First-principles data

- Al7As4Sb3 (Imm2, no. 44), V_{Al}^0 defect (site 1 of 4), 28-atom cell, μ_i = μ_i(pure element): PBEsol+D3(BJ) (remark: doubtful: it includes the strain energy of another functional's geometry) defect formation enthalpy ΔH_f 3.39 eV